Calculated properties

Ti₇C₂N₅ [C2/m] by LDA → volume per atom 9.3 Å³/atom
HgCd₇S₆Se₂ [P3m1] by r²SCAN → calculated lowest direct band-gap energy E_dir 0.902 eV
NbCo₂NiSi₅ [P3m1], +0.5% uniaxial strain along [1-100] by PET-MAD-S 1.6 (machine-learned potential) → volume per atom 13.5 Å³/atom
TiMo₅Ge₂ [P4̄m2], at 12 GPa by WC → mean density of states in a window of roughly ±0.2 eV centred on E_F 0.449 states/eV per atom
In₃GaBSb₅ [R3m] by r²SCAN → mean density of states in a window of roughly ±0.2 eV centred on E_F 0.067 states/eV per atom
BaSrCu2Si2 [P-6m2], on the lattice of BaSrAu2Si2 by PBEsol → mean density of states in a window of roughly ±0.4 eV centred on E_F 0.705 states/eV per atom
Cd₂HfTiO₆ [R3], -1.5% uniaxial strain along [0001] by PBEsol → volume per atom 12.3 Å³/atom
CoPdS₂ [P6̄m2] by LDA → mean density of states in a window of roughly ±0.2 eV centred on E_F 0.669 states/eV per atom, Fermi velocity averaged over the Fermi surface 3.440 10⁵ m/s
Y₄FeRuCo₂ [Pm], +1.5% biaxial strain in the (010) plane by PBEsol → mean density of states in a window of roughly ±0.2 eV centred on E_F 1.001 states/eV per atom, spin polarization ratio near the Fermi energy -33.79 %, maximum atom-resolved spin moment 1.337 μB, E(ε) − E(0) 3.679 meV atom⁻¹, mean biaxial stress (tension positive) 1.888 GPa
BiAs₃Te₆ [P2₁/m] by PET-MAD-S 1.6 (machine-learned potential) (remark: without LO-TO splitting) → highest-frequency Γ mode without LO–TO splitting 206 cm⁻¹
PrCoSi [P4/nmm] by HSE06 → maximum atom-resolved spin moment 1.908 μB
IrNi₂Si₄ [R3̄m] by vdW-DF-cx → E_form -0.46 eV/atom